Computed values

r2SCAN run on Sn at the (11-24)[1-100] symmetric tilt grain boundary in hcp Ru, substituting for Ru, 3.1 solute atoms per nm² finished: shortest tin-ruthenium distance = 2.81 Å, Bader charge of the Sn solute = 0.54 e, normal expansion relative to the clean grain boundary = 0.18 Å